Simulation summary

DFT (PBE) predicts that a sheet of HfZrPt2Se8 has an E_mix (reference: ZrPtSe4 and HfPtSe4 sheets of the same type) of 0.012 meV/atom.